Simulation summary

Q: What does r2SCAN+rVV10 give for a top Hf atom (originally bonded to 6 F) carrying 3 dmae (the surface has 3 F fewer; dmae = 2-dimethylaminoethoxide) on (100) facet of HfF4 (1.52 nm² supercell) (remark: a state may be metastable)?
A: The atomic charge of Hf from Bader analysis is 2.80 e, the total Bader charge of the ligands is -1.61 e, the displacement of the Hf atom away from the surface is 0.11 angstrom, the shortest surface bond of the Hf atom is 2.11 angstrom and the number of bonds still linking the Hf atom to the surface is 4.